Crystal, Case, Method, Remark, IAO atomic charge of fluorine in the electronic ground state [e]
Si4O5N2/Si(001) stack, added F atom (bonded to 1 Si at 1.58 Å; 3.9 Å into the amorphous Si4O5N2 from the interface) at an O vacancy with added F (charge -1; 2.1 Å into the amorphous Si4O5N2 from the interface) in a stack, HSE06 hybrid DFT, one small model of the interface, -0.55